{"compound": "gas-phase reaction Ti(tBu)(NMe2)3 → TiH(NMe2)3 + Me2C=CH2", "method": "ωB97M(2)//PBE0-D3(BJ)", "remark": "not checked against measurements", "single-step enthalpy barrier at 298 K [kJ mol⁻¹]": 153.1}